Calculations on a pair made of H in an interstitial position and Y on the Hf site in ordered Hf$_{0.5}$Zr$_{0.5}$O$_2$ (Pc) (polar orthorhombic phase, Hf and Zr in alternate (001) planes, charge -1, spin 1/2, about C1 symmetry, nucleus: O with 1 H at 1.02 Å, 1 Hf at 2.11 Å, 1 Zr at 2.24 Å and 1 Y at 2.38 Å, 3.44 Å from the atom with the most spin) with HSE06 (remark: this charge is never the stable one) yield a ¹⁷O isotropic hyperfine coupling constant of -86.3 MHz, an anisotropic part b of the ¹⁷O hyperfine interaction (A∥ = a$_{iso}$ + 2b) of -11.4 MHz, a nuclear quadrupole coupling constant of ¹⁷O of -6.21 MHz, a η$_{EFG}$ of 0.43, a spin density integrated over the atom's Voronoi cell of 0.071 electrons and a N$_s$↑ − N$_s$↓ in the atom's PAW sphere of 0.009 electrons.
Calculations on a Ga atom (with a share of the trapped electrons; neighbours O at 1.90, 1.92 and 1.96 Å; nearest metal Zn at 2.43 Å; 3.41 Å from the defect) at interstitial H (charge -1; as a hydroxyl; nearest metals Ga at 2.5 Å, Zn at 2.5 Å, In at 3.0 Å, In at 3.0 Å and Ga at 3.0 Å) in a-InGaZnO (In:Ga:Zn = 1:3:6) with r²SCAN (remark: such values missed their lab check; a learned potential made the glass; it may ionize in a larger cell; metals trap two of the electrons, and in HSE06 such forms are almost never as stable as charge +1; the sign means little, as η is near 1) yield a C_Q (e²qQ/h) of ⁷¹Ga of 17.6 MHz and a quadrupolar asymmetry of 0.89.
Calculations on an H atom (of a hydroxyl; nearest O at 0.984 and 1.92 Å; its O has Ga at 1.95 Å (which has 4 O), Zn at 2.23 Å (5 O), In at 2.42 Å (5 O)) at an O vacancy holding two H (charge +2; as one H on metal and a hydroxyl; the missing O was bonded to 1 In, 1 Ga and 1 Zn; nearest metals Ga at 2.0 Å, In at 2.2 Å, Zn at 2.2 Å, Ga at 3.2 Å and Ga at 3.8 Å) in a-InGaZnO (In:Ga:Zn = 1:4:1) with r²SCAN (remark: such values missed their lab check, which had only other elements; a learned potential made the glass) yield a nuclear quadrupole coupling constant C_Q of ²H of 0.236 MHz and a quadrupolar asymmetry of 0.04.
With LDA, we obtain for an antiparallel bilayer of MgCl$_2$ on HfS$_2$ with AbC CbA stacking (sites lettered from the bottom, anions in capitals, strained to a common lattice) (remark: not checked against measurements) an E − E(AbC AcB) of 45.83 meV per unit cell, a van der Waals gap (distance between facing atomic planes) of 3.514 angstrom and an out-of-plane potential difference (top minus bottom, in vacuum) of 117.4 mV.
Calculations on the reaction O-V(NMe2)3* → O-V(NMe2)(NMeCH2)* + HNMe2 (hydrogen transfer between ligands; following O-H* + V(NMe2)4 → O-V(NMe2)3* + HNMe2; the grafted V is bonded to one O of the surface) on hydroxylated α-cristobalite SiO$_2$(101) with 4.9 single silanols per nm² (1.63 nm² cell) with rev-vdW-DF2//r2SCAN+rVV10 (remark: not checked against measurements; the reference surface isn't in its lowest form) yield an energy of desorption of the gaseous product of 0.92 eV.
Calculations on EtOH adsorbed on fluorinated MgO(111), with 13.1 bridging F per nm² (coverage 1.09 per nm², intact) with rev-vdW-DF2//r2SCAN+rVV10 (remark: not checked against measurements) yield an E$_{ads}$ (negative for stable adsorption) of -0.20 eV.
Calculations on a pair made of Se on the S site and O on the S site in molybdenite (molybdenum disulphide) (P6$_3$/mmc) (2H polytype, at the measured lattice, charge 0, C1 symmetry, local vibrational mode: the highest of 4) with HSE06 yield a harmonic wavenumber ν̃ of 567 cm-1.
With r2SCAN ΔSCF on r2SCAN+rVV10 geometries, we obtain for a surface Cl atom (with no bond; accepting an H bond from N; 1.0 Å below the adsorbate-free surface's top heavy atom) beside reacted tBuNH2 (bonded to the surface, from which Cl came loose) on (2×1)-reconstructed Si(100) surface with each dimer atom capped by one Cl (coverage 0.85 per nm²) (remark: other products may be lower) an E$_B$(Cl 2p3/2) (adsorbate-free surface E$_{vac}$ = 0, calibrated to one experimental line) of 202.96 eV.